First-principles data

r2SCAN+rVV10 run on triclinic C4H9NO2S (space group P-1, triclinic) finished: mean Bader basin volume (C) = 6.9 Å³, mean Bader basin volume (H) = 4.8 Å³, mean Bader basin volume (O) = 15.7 Å³, mean Bader basin volume (N) = 12.6 Å³, mean Bader basin volume (S) = 28.3 Å³
r2SCAN meta-GGA run on monoclinic BaPd2In2 (space group C2/m, monoclinic) finished: mean Bader basin volume (Ba) = 27.4 Å³, mean Bader basin volume (Pd) = 24.4 Å³, mean Bader basin volume (In) = 25.0 Å³
r2SCAN meta-GGA run on orthorhombic CeSi3N5 (space group P2_12_12_1, orthorhombic) finished: mean Bader basin volume (Ce) = 18.8 Å³, mean Bader basin volume (Si) = 3.1 Å³, mean Bader basin volume (N) = 15.5 Å³
r2SCAN+U run on trigonal BaSrFe4O8 (space group P-31m, trigonal) finished: mean Bader basin volume (Ba) = 24.1 Å³, mean Bader basin volume (Sr) = 17.4 Å³, mean Bader basin volume (Fe) = 9.8 Å³, mean Bader basin volume (O) = 16.0 Å³
r2SCAN+U run on Rb2PuI2Br4 (space group C2/m) finished: mean Bader basin volume (Rb) = 31.5 Å³, mean Bader basin volume (Pu) = 19.7 Å³, mean Bader basin volume (I) = 53.6 Å³, mean Bader basin volume (Br) = 42.8 Å³
r2SCAN meta-GGA run on MgCu5Zn7 (space group Imm2) finished: mean Bader basin volume (Mg) = 6.5 Å³, mean Bader basin volume (Cu) = 13.6 Å³, mean Bader basin volume (Zn) = 14.7 Å³
r2SCAN meta-GGA run on orthorhombic YSc4O (space group Cmcm, orthorhombic) finished: mean Bader basin volume (Y) = 27.6 Å³, mean Bader basin volume (Sc) = 21.2 Å³, mean Bader basin volume (O) = 13.5 Å³
r2SCAN+rVV10 run on monoclinic C16H13Cl2N3S (space group C2/c, monoclinic) finished: mean Bader basin volume (C) = 10.1 Å³, mean Bader basin volume (H) = 5.8 Å³, mean Bader basin volume (N) = 14.2 Å³, mean Bader basin volume (S) = 33.3 Å³, mean Bader basin volume (Cl) = 30.7 Å³